Computed values

a single Ru adatom at a close-packed step of Pd(100) / transition-state theory on PBEsol (remark: the same calculation in r2SCAN+rVV10 missed its lab check on barriers; the adatom is metastable, as it's lower once it enters or rearranges the surface) / interlayer mass-transport rate per path, hopping mechanism, downward, at 25 °C 9.9e-14 s⁻¹ / interlayer mass-transport rate per path, hopping mechanism, downward, at 100 °C 1.3e-08 s⁻¹ / interlayer mass-transport rate per path, hopping mechanism, downward, at 250 °C 0.0093 s⁻¹ / interlayer mass-transport rate per path, hopping mechanism, downward, at 400 °C 16 s⁻¹
single Bi adatom at a close-packed step of W(110) / transition-state theory on PBEsol with r2SCAN+rVV10's prefactor (remark: the same calculation in r2SCAN+rVV10 missed its lab check on barriers) / interlayer mass-transport rate per path, hopping mechanism, downward, at 25 °C 0.16 s⁻¹ / interlayer mass-transport rate per path, hopping mechanism, downward, at 100 °C 62 s⁻¹ / interlayer mass-transport rate per path, hopping mechanism, downward, at 250 °C 56000 s⁻¹ / interlayer mass-transport rate per path, hopping mechanism, downward, at 400 °C 2.4e+06 s⁻¹
isolated Cr(ads) at step B (triangular microfacet) of Pt(111) / transition-state theory on PBEsol (remark: the same calculation in r2SCAN+rVV10 missed its lab check on barriers) / interlayer mass-transport rate per path, hopping mechanism, downward, at 25 °C 11000 s⁻¹ / interlayer mass-transport rate per path, hopping mechanism, downward, at 100 °C 530000 s⁻¹ / interlayer mass-transport rate per path, hopping mechanism, downward, at 250 °C 4.4e+07 s⁻¹ / interlayer mass-transport rate per path, hopping mechanism, downward, at 400 °C 5e+08 s⁻¹
single nickel adatom at an A-type step, with its square microfacet, on Ag(111) / transition-state theory on PBEsol with r2SCAN+rVV10's prefactor (remark: the same calculation in r2SCAN+rVV10 missed its lab check on barriers; functionals disagree on its spin) / interlayer mass-transport rate per path, hopping mechanism, downward, at 25 °C 1.1 s⁻¹ / interlayer mass-transport rate per path, hopping mechanism, downward, at 100 °C 330 s⁻¹ / interlayer mass-transport rate per path, hopping mechanism, downward, at 250 °C 220000 s⁻¹ / interlayer mass-transport rate per path, hopping mechanism, downward, at 400 °C 8.1e+06 s⁻¹
single hafnium adatom at an A-type step, with its square microfacet, on Ir(111) / transition-state theory on RPBE with r2SCAN+rVV10's prefactor (remark: the same calculation in r2SCAN+rVV10 missed its lab check on barriers) / interlayer mass-transport rate per path, hopping mechanism, downward, at 25 °C 0.0042 s⁻¹ / interlayer mass-transport rate per path, hopping mechanism, downward, at 100 °C 3.8 s⁻¹ / interlayer mass-transport rate per path, hopping mechanism, downward, at 250 °C 8900 s⁻¹ / interlayer mass-transport rate per path, hopping mechanism, downward, at 400 °C 660000 s⁻¹
single Ti adatom at a close-packed step of Rh(100) / transition-state theory on r2SCAN+rVV10 with PBEsol's prefactor (remark: this method missed its lab check on barriers; the program warned about an electronic state; the slab's magnetism may be an artefact) / interlayer mass-transport rate per path, hopping mechanism, downward, at 25 °C 8.8e-11 s⁻¹ / interlayer mass-transport rate per path, hopping mechanism, downward, at 100 °C 2.8e-06 s⁻¹ / interlayer mass-transport rate per path, hopping mechanism, downward, at 250 °C 0.39 s⁻¹ / interlayer mass-transport rate per path, hopping mechanism, downward, at 400 °C 270 s⁻¹
single indium adatom at an A-type step, with its square microfacet, on Al(111) / transition-state theory on PBEsol with r2SCAN+rVV10's prefactor (remark: the same calculation in r2SCAN+rVV10 missed its lab check on barriers) / interlayer mass-transport rate per path, hopping mechanism, downward, at 25 °C 9.9e+07 s⁻¹ / interlayer mass-transport rate per path, hopping mechanism, downward, at 100 °C 6.3e+08 s⁻¹ / interlayer mass-transport rate per path, hopping mechanism, downward, at 250 °C 5.2e+09 s⁻¹ / interlayer mass-transport rate per path, hopping mechanism, downward, at 400 °C 1.7e+10 s⁻¹
single Zr adatom at a close-packed step of V(110) / transition-state theory on r2SCAN+rVV10 with PBEsol's prefactor (remark: this method missed its lab check on barriers; the search for paths was incomplete; the program warned about an electronic state) / interlayer mass-transport rate per path, hopping mechanism, downward, at 25 °C 3.5e-18 s⁻¹ / interlayer mass-transport rate per path, hopping mechanism, downward, at 100 °C 3.3e-12 s⁻¹ / interlayer mass-transport rate per path, hopping mechanism, downward, at 250 °C 2.2e-05 s⁻¹ / interlayer mass-transport rate per path, hopping mechanism, downward, at 400 °C 0.13 s⁻¹
single ruthenium adatom at an A-type step, with its square microfacet, on Hf(0001) / transition-state theory on RPBE with PBEsol's prefactor (remark: the same calculation in r2SCAN+rVV10 missed its lab check on barriers; the program warned about an electronic state; the slab's magnetism may be an artefact; the prefactor is assumed, and may be tenfold off) / interlayer mass-transport rate per path, hopping mechanism, downward, at 25 °C 2.8 s⁻¹ / interlayer mass-transport rate per path, hopping mechanism, downward, at 100 °C 730 s⁻¹ / interlayer mass-transport rate per path, hopping mechanism, downward, at 250 °C 430000 s⁻¹ / interlayer mass-transport rate per path, hopping mechanism, downward, at 400 °C 1.4e+07 s⁻¹